Compound	Symmetry	System	Theory	Remark	Result
tetragonal Sc3ZrCu2	P4/mmm, No. 123	-2.4% biaxial strain in the (001) plane	GGA-PBEsol	-	lowest optical phonon at the zone centre (negative if imaginary) 93.51 cm⁻¹
cubic InPdF3	Pm-3m, No. 221	-	HSE	-	highest zone-centre vibration of the computed cell 419.5 cm⁻¹
ZrSi2N4	R3m	-	mBJ	-	computed smallest direct gap 2.911 eV
MgAuGaSe3	Cm	-	HSE	-	computed smallest direct gap 0.763 eV
monoclinic BaSrHf3S8	Cm, No. 8	-	GGA-PBEsol	-	transverse speed of sound in a polycrystal 1.870 km/s; elastic Debye temperature 212.6 K
rhombohedral In3Al2P3As2	R3m, No. 160	-	HISS	doubtful	electron effective mass 0.34 electron masses
tetragonal Li2Pd3Zn	P4/mmm, No. 123	-	MACE-MPA-0 (machine-learned potential)	without LO-TO splitting	highest zone-center phonon 386 cm⁻¹
hexagonal LiSr2CuAs2	P-6m2, No. 187	-	GGA-PBEsol	doubtful: two programs disagree under PBEsol	mean lattice thermal conductivity at 300 K 3.614 W/(m K); lattice thermal conductivity across the c axis at 300 K 3.967 W/(m K); lattice thermal conductivity along the c axis at 300 K 2.910 W/(m K); mean lattice thermal conductivity at 300 K with a single isotope of each element 3.655 W/(m K)